Formula, Symmetry, Case, Theory, Result
orthorhombic Mg1 Ni2 P1, Pnma, "+1% uniaxial strain along [001], other dimensions held", PBE, density of states within about 0.4 eV of the Fermi level 0.388 states/eV per atom
tetragonal Mo1 O9 Re2, P4/mmm, "+4.5% biaxial strain in the (110) plane, other dimensions held", LDA, "density of states within about 0.4 eV of the Fermi level 0.194 states/eV per atom; energy relative to the unstrained cell 86.02 meV/atom; mean in-plane stress, positive in tension 21.20 GPa"
tetragonal divanadium hydride (V2H), I41/amd, -2% biaxial strain in the (001) plane, PBE, density of states within about 0.4 eV of the Fermi level 0.695 states/eV per atom
trigonal C6 Mo1 Nb3 Ta2, P3m1, -, PBEsol, density of states within about 0.4 eV of the Fermi level 0.375 states/eV per atom
MnB4, Immm, spins ferromagnetic, PBE, density of states within about 0.4 eV of the Fermi level 0.168 states/eV per atom; spin polarisation near the Fermi level -6.38 %; largest spin moment on one atom 0.558 μB
PtBi2, P31m, -, optB86b-vdW, density of states within about 0.4 eV of the Fermi level 0.414 states/eV per atom
trigonal Ag1 Cu1 Sn2, P-3m1, -, MS2, density of states within about 0.4 eV of the Fermi level 0.330 states/eV per atom
HfZrNbN3, P-3m1, "+3% biaxial strain in the (0001) plane, other dimensions held", PBEsol, "density of states within about 0.4 eV of the Fermi level 0.374 states/eV per atom; energy relative to the unstrained cell 38.67 meV/atom; mean in-plane stress, positive in tension 17.69 GPa"
monoclinic ordered Hf0.5Zr0.5WS4, C2/m, -, PBE, density of states within about 0.4 eV of the Fermi level 0.479 states/eV per atom
monoclinic Mo1 Se8 Sn1 Zr2, P2/m, -, rVV10, density of states within about 0.4 eV of the Fermi level 0.411 states/eV per atom
trigonal ordered Mo0.5W0.5N, P3m1, -, PW91, density of states within about 0.4 eV of the Fermi level 0.460 states/eV per atom
trigonal Al10 Nb1 W1, P312, +3% biaxial strain in the (0001) plane, PW91, density of states within about 0.4 eV of the Fermi level 0.311 states/eV per atom
orthorhombic Fe2 Mn1 Pd4 Pt5, Pmm2, +2% uniaxial strain along [010], PBEsol, "density of states within about 0.4 eV of the Fermi level 0.938 states/eV per atom; spin polarisation near the Fermi level -22.69 %; largest spin moment on one atom 3.729 μB; energy relative to the unstrained cell 2.803 meV/atom; uniaxial stress, positive in tension 3.423 GPa"
monoclinic Cr1 O2 Pt1, C2/m, "+3.6% uniaxial strain along [001], other dimensions held", LDA, density of states within about 0.4 eV of the Fermi level 0.274 states/eV per atom; largest spin moment on one atom 2.383 μB
Ta2SbAsS10, Pm, at 10 GPa, PBE, density of states within about 0.4 eV of the Fermi level 0.276 states/eV per atom
tetragonal N2 Nb1 Ti1, P4/mmm, -, PBEsol, density of states within about 0.4 eV of the Fermi level 0.459 states/eV per atom